Calculated properties

Q: What does RPBE//rev-vdW-DF2 give for the reaction Ni(EtCp)2* → Ni(EtCp)* + (EtCp)* on Ni/Si-terminated NiSi(111) precovered with 2.6 H per nm² (supercell area of 1.54 nm²) (remark: any barrier to entering the layer is left out; DFT didn't follow the whole path)?
A: The energy of the transition state relative to the gas-phase reactant is 1.49 eV.

Q: What does RPBE//rev-vdW-DF2 give for the reaction CH3CH2I* → CH2CH2I* + H* on Ir(111) precovered with 1.9 (Cp) per nm² (1.61 nm² cell) (remark: the layer has a lower arrangement that the search missed; any barrier to entering the layer is left out; further bonds break past the saddle)?
A: The energy of the transition state relative to the gas-phase reactant is 0.61 eV.

Task: estimate the rev-vdW-DF2 result for the reaction Ru(cymene)(tmm)* → Ru(cyclo[C(C(CH3)2)CHCHC(CH3)CHCH])(tmm)* + H* on Ru(0001) precovered with 7.5 NH per nm² (1.59 nm² cell, cymene: p-cymene, tmm: trimethylenemethane) (remark: this method missed its lab check on clean surfaces' barriers; the layer has a lower arrangement that the search missed; any barrier to entering the layer is left out).
Answer: energy of the transition state relative to the gas-phase reactant 0.03 eV

Task: estimate the r2SCAN+rVV10//rev-vdW-DF2 result for the reaction Mo(CH2CHCH2)Cp(CO)2* → Mo(CH2CHCH2)(CO)2* + (Cp)* on Mo(321) precovered with 1.8 CH2CHCH2 per nm² (1.67 nm² cell) (remark: the same calculation in rev-vdW-DF2 missed its lab check on clean surfaces' barriers; the layer rearranges into a higher form than its reference, and a lower one may exist; the search may have missed a lower arrangement of the layer).
Answer: energy of the transition state relative to the gas-phase reactant -5.16 eV and energy of the transition state less that on the clean surface, both relative to the gas 0.60 eV